We ran rev-vdW-DF2 on an Al/Cu-terminated η2-CuAl(001) slab (axes b < c < a) with adsorbed NO (1.23 nm² cell) (remark: not checked against measurements; the surface itself rearranges; at best metastable in rev-vdW-DF2) and found that its average adsorption energy per adsorbate at a coverage of 5.7 nm⁻² (negative if bound) is -2.63 eV. We ran r²SCAN+rVV10//rev-vdW-DF2 on an adlayer of cod on Al/Cu-terminated θ-CuAl2(101) (1.41 nm² cell, cod: 1,5-cyclooctadiene) (remark: not checked against measurements) and found that its average adsorption energy per adsorbate at a coverage of 0.7 nm⁻² (negative if bound) is -0.77 eV, its average adsorption energy per adsorbate at a coverage of 1.4 nm⁻² (negative if bound) is -0.75 eV, its average adsorption energy per adsorbate at a coverage of 2.1 nm⁻² (negative if bound) is -0.82 eV, its average adsorption energy per adsorbate at a coverage of 2.8 nm⁻² (negative if bound) is -0.74 eV and its average adsorption energy per adsorbate at a coverage of 3.6 nm⁻² (negative if bound) is -0.58 eV. When an adlayer of NO on Al-terminated D023-ZrAl3(110) (1.47 nm² cell) is calculated with r²SCAN+rVV10//rev-vdW-DF2 (remark: not checked against measurements; the surface itself rearranges; at best metastable in rev-vdW-DF2; may be too high, as it was run without spin), the average adsorption energy per adsorbate at a coverage of 4.1 nm⁻² (negative if bound) is -3.01 eV and the average adsorption energy per adsorbate at a coverage of 5.4 nm⁻² (negative if bound) is -2.91 eV. When C$_{2}$H$_{4}$(ads) on Ir(100) (1.19 nm² cell) is calculated with optB88-vdW//rev-vdW-DF2 (remark: a forced packing, past saturation), the average adsorption energy per adsorbate at a coverage of 7.6 nm⁻² (negative if bound) is -0.73 eV.